Calculated properties

Q: What does r2SCAN give for the (010) surface of InPO4·2H2O (P21/c) (ending in H (out of OH2) over half a plane of O, OH (out of OH2) and PO, from the bulk band edges)?
A: The valence band maximum below the vacuum level is 7.82 eV.

Q: What does r²SCAN+rVV10 give for the (001) surface plane of C7H3AgN2O6 (#14) (outermost layer O, subsurface Ag, from the bulk band edges)?
A: The valence band maximum below the vacuum level is 6.21 eV.

Task: estimate the HSE06 result for the (001) surface plane of TeSe2 (#12) (outermost layer half a plane of Te, subsurface Se, from the bulk band edges).
Answer: valence band maximum below the vacuum level 4.84 eV

Q: What does r²SCAN+rVV10 give for the (110) surface plane of cesium hafnium iodide (Cs2HfI6) (#225) (outermost layer half a plane of I, subsurface Cs2HfI2, from the bulk band edges)?
A: The valence band maximum below the vacuum level is 6.13 eV.

Q: What does r²SCAN+U give for the (10-1) surface of Ca5VO6 (C2/m) (ending in Ca5VO6 over Ca5VO6, from the bulk band edges)?
A: The valence band maximum below the vacuum level is 2.25 eV.

Q: What does r²SCAN+rVV10 give for the (100) surface of C2H10AlB5N2O10 (Pc) (ending in H over OH2, from the bulk band edges)?
A: The valence band maximum below the vacuum level is 6.47 eV.

Task: estimate the r2SCAN result for the (2-1-16) surface plane of silicon oxide phosphate (Si5O(PO4)6) (#148) (outermost layer O (out of 3 O), subsurface 2 O, SiO, 2 O (out of 3 O) and O, from the bulk band edges).
Answer: valence band maximum below the vacuum level 10.52 eV

Task: estimate the r2SCAN result for the (001) surface plane of La2Te4O11 (#15) (outermost layer half a plane of O, subsurface Te, from the bulk band edges).
Answer: valence band maximum below the vacuum level 5.76 eV

Task: estimate the r2SCAN result for the (001) surface plane of GaLa3OS5 (#62) (outermost layer GaS, subsurface S and La, from the bulk band edges).
Answer: valence band maximum below the vacuum level 6.68 eV

Task: estimate the r2SCAN result for the (10-1) surface plane of Ga27As26N (#1) (outermost layer Ga8As9, subsurface Ga, from the bulk band edges).
Answer: valence band maximum below the vacuum level 5.14 eV

Task: estimate the HSE06 result for the (021) surface plane of AlPSe3S (#1) (outermost layer 2 Se, subsurface AlP, from the bulk band edges).
Answer: valence band maximum below the vacuum level 6.85 eV

Q: What does HSE06 give for the (10-14) surface plane of SrNiSe2O8 (#148) (outermost layer O, subsurface O and O, from the bulk band edges)?
A: The valence band maximum below the vacuum level is 8.78 eV.

Q: What does r2SCAN give for the (100) surface plane of KAuI4O12 (#5) (outermost layer half a plane of O, subsurface half a plane of O and I, from the bulk band edges)?
A: The valence band maximum below the vacuum level is 8.15 eV.

Task: estimate the HSE06 result for the (010) surface of Zn5Te4S (Imm2) (ending in Zn over Te, Te, Zn and ZnS, from the bulk band edges).
Answer: valence band maximum below the vacuum level 5.42 eV

Q: What does HSE06 give for the (130) surface plane of Rb2SiAs2 (#72) (outermost layer Rb, subsurface As and As, from the bulk band edges)?
A: The valence band maximum below the vacuum level is 2.24 eV.

Task: estimate the r2SCAN result for the (110) surface of CaMg2F6 (C2/m) (ending in F over F and Mg, from the bulk band edges).
Answer: valence band maximum below the vacuum level 9.24 eV

Task: estimate the HSE06 result for the (10-11) surface of In7Te10 (R32) (ending in InTe0.5 (out of In2Te2) over InTe2, In, Te, In, 2 Te, In, In, Te, Te, Te, Te, Te, In, In, 2 Te, In, Te, In, InTe2, In2Te2 and Te, from the bulk band edges).
Answer: valence band maximum below the vacuum level 5.42 eV

Q: What does r2SCAN give for the (100) surface plane of monoclinic gadolinium oxide (#12) (outermost layer GdO, subsurface O, from the bulk band edges)?
A: The valence band maximum below the vacuum level is 4.45 eV.

Q: What does HSE06 give for the (103) surface of Ag2MgSnSe4 (I-42m) (ending in Ag over Se and Mg, from the bulk band edges)?
A: The valence band maximum below the vacuum level is 5.89 eV.

Q: What does r2SCAN give for the (11-1) surface plane of potassium selenate tellurate (K2(H6TeO6)(SeO4)) (#15) (outermost layer KO (out of KO2), subsurface O (out of OSe), Se (out of OSe), O, H, O (out of KO2) and 2 H, from the bulk band edges)?
A: The valence band maximum below the vacuum level is 7.34 eV.

Q: What does r²SCAN+U give for the (001) surface plane of goethite (iron oxyhydroxide) (#62) (outermost layer H, subsurface half a plane of O, half a plane of O and Fe, from the bulk band edges)?
A: The valence band maximum below the vacuum level is 7.10 eV.

Task: estimate the r²SCAN+rVV10 result for the (11-1) surface plane of AlAgTeSe (#9) (outermost layer Ag, subsurface Se, from the bulk band edges).
Answer: valence band maximum below the vacuum level 5.55 eV

Q: What does r2SCAN give for the (01-12) surface plane of akimotoite (magnesium metasilicate) (outermost layer O, subsurface O and Mg, from the bulk band edges)?
A: The valence band maximum below the vacuum level is 7.17 eV.

Task: estimate the r2SCAN result for the (100) surface of Cu2ZrTe2S (C2/m) (ending in Cu over TeS, from the bulk band edges).
Answer: valence band maximum below the vacuum level 4.50 eV

Task: estimate the r²SCAN+rVV10 result for the (100) surface plane of CdMg2TeSe2 (#36) (outermost layer CdTe, subsurface MgSe, from the bulk band edges).
Answer: valence band maximum below the vacuum level 6.30 eV

Task: estimate the HSE06 result for the (101) surface plane of Pr4N2Te3 (#62) (outermost layer 2 Te, subsurface Te, from the bulk band edges) (remark: 4f levels left out).
Answer: valence band maximum below the vacuum level 4.49 eV

Q: What does HSE06 give for the (111) surface plane of cesium hexachlorogermanate (Cs2GeCl6) (#225) (outermost layer Cs, subsurface 3 Cl, from the bulk band edges)?
A: The valence band maximum below the vacuum level is 7.41 eV.

Task: estimate the HSE06 result for the (10-11) surface plane of hexagonal antiperovskite BiBa3N (outermost layer half a plane of N, subsurface 2 Ba, from the bulk band edges).
Answer: valence band maximum below the vacuum level 2.52 eV

Q: What does r²SCAN+rVV10 give for the (11-1) surface plane of Ga2Cu2Te3Se (#5) (outermost layer CuGaTeSe, subsurface GaTe, from the bulk band edges)?
A: The valence band maximum below the vacuum level is 4.88 eV.

Task: estimate the r2SCAN result for the (010) surface plane of BaPF7 (#2) (outermost layer F, subsurface F and Ba, from the bulk band edges).
Answer: valence band maximum below the vacuum level 8.24 eV

Q: What does HSE06 give for the (010) surface plane of Pd3Nb2S8 (#55) (outermost layer S, subsurface Pd and S, from the bulk band edges)?
A: The valence band maximum below the vacuum level is 6.22 eV.

Task: estimate the r2SCAN result for the (101) surface plane of IrLa2O5 (#87) (outermost layer O, subsurface O and La, from the bulk band edges).
Answer: valence band maximum below the vacuum level 4.77 eV